Computed values

Calculations on Cs1 F6 Na2 Pu1 in #146 with r2SCAN meta-GGA yield a net magnetic moment μ of 0.50 Bohr magnetons per atom.
Calculations on Bi2W3O10(TeO3)2 in C2/c with r2SCAN meta-GGA yield a stiffness matrix element C11 of 92.6 GPa, a stiffness matrix element C12 of 29.6 GPa, a stiffness matrix element C13 of 23.6 GPa, a stiffness matrix element C22 of 137 GPa, a stiffness matrix element C23 of 45.1 GPa and a stiffness matrix element C33 of 103 GPa.
Calculations on Zr3FeIr2 in Cmmm with r2SCAN meta-GGA yield a formation energy of -0.65 eV/atom.
Calculations on ZnSiF6·6H2O in #148 with r²SCAN + spin-orbit coupling yield a magnitude of the valence-band spin splitting of 0.00 meV, a spin-splitting parameter α of the valence band of 0.00 eV Å, a spin splitting of the conduction band of 0.00 meV and a conduction-band spin-splitting coefficient α of 0.00 eV Å.
Calculations on Na3 O6 Rh1 Y2 in #12 with r2SCAN meta-GGA yield a m_h at 9° to [001] of 5.5 m₀, a hole effective mass at 9° from the normal to the bc plane of 6.3 m₀ and a b-axis hole mass m_h,b of 9.3 m₀.
Calculations on Au1 Ca2 Pd3 Sn4 in #115 with r2SCAN meta-GGA yield a PDOS(E_F) of calcium 3d orbitals per eV per atom of Ca of 0.36, a PDOS(E_F) of palladium 4d orbitals per eV per atom of Pd of 0.22, a PDOS(E_F) of gold 5d orbitals per eV per atom of Au of 0.12, a PDOS(E_F) of tin 5s orbitals per eV per atom of Sn of 0.054 and a PDOS(E_F) of tin 5p orbitals per eV per atom of Sn of 0.49.
Calculations on C7H13N3 in #2 with r²SCAN+rVV10 yield a number of 2p electrons per carbon atom in filled states of 2.8, a VBM-referenced center of mass of the occupied C 2p partial DOS of -5.76 eV, a number of 1s electrons per hydrogen atom in filled states of 0.7, a VBM-referenced center of mass of the occupied H 1s partial DOS of -5.76 eV, a number of 2p electrons per nitrogen atom in filled states of 3.6 and a VBM-referenced center of mass of the occupied N 2p partial DOS of -4.39 eV.
With r2SCAN meta-GGA, we obtain for Au1 Ga1 Ir1 La2 in #11 an interband part of Im ε(ω) at a photon energy of 3 eV of 14 and an interband part of Im ε(ω) at a photon energy of 5 eV of 8.7.
Calculations on Fe4 Ni1 in #69 with r2SCAN meta-GGA yield a DOS at the Fermi level of 0.77 per eV per atom.
With HSE06 hybrid DFT, we obtain for GaCrV2O6 in R3 a size of the largest magnetic moment inside any chromium atomic sphere of 2.40 μ_B and a size of the largest magnetic moment inside any vanadium atomic sphere of 1.54 μ_B.
Calculations on Ba2 Ga3 In4 Pd1 in #115 with r2SCAN meta-GGA yield a CIELAB lightness L* of 82, a color coordinate a* of 1, a CIE b* of 1 and a colour coordinate C* (CIELAB) of 1.
With r²SCAN+rVV10, we obtain for Al2 Ca1 H16 N8 in #7 an energy above the ground-state hull of 6 meV per atom, an E_coh per atom of 3.81 eV/atom and a crystallographic density D_x of 1.56 g/cm^3.
With r²SCAN+rVV10, we obtain for As1 Cl1 Sr1 Zn1 in #166 a number of 3p electrons per chlorine atom in filled states of 5.7 and a VBM-referenced center of mass of the occupied Cl 3p partial DOS of -4.16 eV.
With r²SCAN+rVV10, we obtain for C13H16N2O6 in P-1 a formation energy of -0.27 eV/atom.
Calculations on α-ADN ((NH4)(N3O4)) with HSE06 hybrid DFT yield a computed band-gap energy of 4.25 eV.
Calculations on Ge7 Si9 in #1 with r2SCAN meta-GGA yield a m_e* of 0.32 m₀.